cubic Fr3IrF6 (space group Fm-3m) | r2SCAN | electron effective mass: 0.38 m_e
monoclinic Al2PAs (space group P21/m) | PBEsol | electron effective mass: 0.19 m_e
monoclinic Ba2Y2O5 (space group C2/m) | PBEsol | electron effective mass: 0.68 m_e
rhombohedral MoSSe (space group R3m), 2D sheet, 4 layers | LDA | electron effective mass: 0.67 m_e
monoclinic ScInS3 (space group P21/m), 2D sheet, 1 layer | r2SCAN+D3(BJ) | electron effective mass: 0.70 m_e
monoclinic ScBi3Se4TeS (space group Cm) | r2SCAN+rVV10 | electron effective mass: 0.29 m_e
monoclinic AgP3O8 (space group C2/m) | mBEEF | electron effective mass: 0.60 m_e
Sc2Ag2HfZrS8 (space group C2/m) | LDA | electron effective mass: 0.25 m_e